compound, system, theory, remark, result
zinc blende SiGe, "Zn_Si, ordered alloy, total magnetic moment 2 μB for q = 0 and 1 μB for q = -1", HSE, the spin is unsure; depends on the cell's size, transition level above valence band (0/-1) 0.16 eV; transition level below conduction band (0/-1) 0.93 eV
2H-molybdenum diselenide, Crᵢ, HSE, a lower state may be missing; a less sure level; may be too deep; less sure for a partly filled d or f shell; this method missed its lab check, transition level above valence band (+1/0) 1.16 eV; transition level below conduction band (+1/0) 0.25 eV